Q: What does DFT-r2SCAN give for a silicon–oxygen divacancy in alpha-quartz SiO2 (charge state -2) (remark: such values missed their lab check)?
A: The initial-state O 1s binding-energy shift from the perfect crystal (one atom 0.7 Å from the defect's centre) is -1.43 eV, the initial-state O 1s binding-energy shift from the perfect crystal (one atom 2.1 Å from the defect's centre) is -1.36 eV, the initial-state O 1s binding-energy shift from the perfect crystal (one atom 2.3 Å from the defect's centre) is -2.15 eV, the initial-state O 1s binding-energy shift from the perfect crystal (one atom 3.1 Å from the defect's centre) is -1.37 eV, the initial-state O 1s binding-energy shift from the perfect crystal (one atom 3.2 Å from the defect's centre) is -2.02 eV and the initial-state O 1s binding-energy shift from the perfect crystal (one atom 3.3 Å from the defect's centre, the lower in value of 2 sorts there) is -1.13 eV.